Ti5CrRu4 (P4/mmm, No. 123), 99Ru Mössbauer parameters by r2SCAN -> mean isomer shift against Ru metal 0.04 mm/s
Sc3AgN (P4/mbm) by r2SCAN -> volume 17 Å³ per atom